Computed values

tetragonal YIn2AlN4 (I4/mmm) (at 8 GPa) was studied in DFT (PBE), where its softest optical mode frequency at q = 0 (negative if unstable) equals -280.9 cm^-1.
rhombohedral ordered AlAs0.5Sb0.5 (R3m) was studied in DFT-LDA, where its softest optical mode frequency at q = 0 (negative if unstable) equals 56.38 cm^-1.